Calculated properties

We ran DFT (PBE) on SnPd2Ge(100) [Pmn21] (5.4 Å film) (remark: doubtful: it includes the strain energy of another functional's geometry) and found that its surface energy is 0.99 J/m². We ran DFT (PBEsol) on alpha-MoSi2(110) (6.8 Å film) and found that its surface energy is 2.42 J/m². We ran PET-MAD-S 1.6+D3(BJ) (machine-learned potential) on PbCl2-type ThS2(001) [Pnma] (12.8 Å film) and found that its surface energy is 1.08 J/m². When the (100) surface of rutile SnO2 [P42/mnm] (4.8 Å film) is calculated with DFT (r2SCAN) (remark: doubtful: it includes the strain energy of another functional's geometry), the surface energy is 1.47 J/m². When Al2GaP3(100) [Imm2] (3.9 Å film) is calculated with PET-OMAD-S+D3(BJ) (machine-learned potential), the surface energy is 1.06 J/m². When AlMoB MAB phase(001) (7.7 Å film) is calculated with DFT (r2SCAN), the surface energy is 2.96 J/m². We ran TPSS on the (001) surface plane of galena (PbS) (14.8 Å film) (remark: doubtful: it includes the strain energy of another functional's geometry) and found that its surface energy is 0.20 J/m². We ran DFT (LDA) on M'-TaYO4(010) (5.5 Å film) (remark: doubtful: it includes the strain energy of another functional's geometry) and found that its surface energy is 0.95 J/m². When CoIr(001) [C2/m] (17.3 Å film) is calculated with DFT (PBEsol), the surface energy is 3.36 J/m². We ran PET-OMat-S (machine-learned potential) on marcasite FeTe2(010) [Pnnm] (6.1 Å film) and found that its surface energy is 0.63 J/m². We ran DFT (PBEsol) on the (100) surface of NaZnAs [P4/nmm] (4.1 Å film) and found that its surface energy is 0.51 J/m². When NiFeTe2(11-20) [P-3m1] (5.8 Å film) is calculated with MACE-MPA-0 (machine-learned potential), the surface energy is 0.49 J/m². We ran PET-OMat-S (machine-learned potential) on Al2Ga3Sb5(11-20) [R3m] (8.8 Å film) and found that its surface energy is 0.48 J/m². When the (0001) surface of corundum-type In2O3 [R-3c] (9.8 Å film) is calculated with DFT (PBE), the surface energy is 1.03 J/m². We ran PET-MAD-S 1.6 (machine-learned potential) on the (100) surface of WHfO4 [Pmn21] (4.6 Å film) and found that its surface energy is 1.92 J/m². When NiCoSi4(001) [C2/m] (12.9 Å film) is calculated with DFT (PBEsol), the surface energy is 2.02 J/m².